DFT results

r2SCAN+rVV10//rev-vdW-DF2 run on reaction Mo(PhMe)* → Mo* + PhMe* on Mo(110) (remark: the same calculation in rev-vdW-DF2 missed its lab check) finished: reaction barrier measured from the adsorbed reactant = 0.48 eV
RPBE//rev-vdW-DF2 run on loss of one Si atom from adsorbed SiOH to the Ru(10-15) surface, leaving OH* and Si* finished: reaction barrier measured from the adsorbed reactant = 1.04 eV